Simulation summary

Bi₂Hg₃ (P3̄m1, trigonal) by DFT (PBEsol) -> mean atomic volume 29.2 Å³/atom